With PBE+U, we obtain for Li4MnTe3O12 in P2 a net moment of 0.15 μB/atom.

With DFT (PBEsol), we obtain for Hf$_2$TiVO$_8$ in Cm (+3.6% biaxial strain in the (001) plane, other dimensions held) a net moment of 0.08 μB/atom.

With PBE+rVV10L+U, we obtain for ilmenite-type MnNiO$_3$ in R$\bar{3}$ (+0.8% biaxial strain in the (0001) plane) a net moment of 0.20 μB/atom. In experiments on unstrained MnNiO3 (R-3), the saturation moment per atom is 0.152 μB (0 K).

With DFT (PBE), we obtain for L11 NiCu (remark: doubtful) a net moment of 0.08 μB/atom.

Calculations on MnFeCo$_2$Ni$_4$ in Pmm2 (+2% uniaxial strain along [100], other dimensions held) with DFT (PBE) yield a net moment of 1.44 μB/atom.

With LAK, we obtain for W$_2$MnFe in P4/mmm (on the lattice of V2MnFe) a net moment of 0.51 μB/atom.

With r2SCAN meta-GGA, we obtain for IrCo$_2$Ni in P2$_1$/m a net moment of 1.24 μB/atom.

Calculations on Ag$_2$CoSn in F$\bar{4}$3m with DFT (PBEsol) yield a net moment of 0.22 μB/atom.